First-principles data

1. rhombohedral C5 Ti2 V2 W1 (R3m), biaxial ε_∥ = +0.8%, (0001) plane: GFN1-xTB (tight binding) elastic strain energy 1.984 meV/atom, average in-plane stress (tensile positive) 3.905 GPa
2. orthorhombic C1 Si7 (Amm2): GGA-PBE density of states N(E) averaged over approximately E_F ± 0.2 eV 0.085 states/eV per atom
3. monoclinic ordered Hf₀.₅Zr₀.₅O₂ (Pc), biaxial ε_∥ = -1.6%, (001) plane: GGA-PBEsol (remark: without LO-TO splitting) highest optical phonon frequency at Γ 737 cm-1
4. tetragonal Ag2 Al1 Co1 (P4/mmm), at 6 GPa: GGA-PBEsol mean atomic volume 13.7 Å3/atom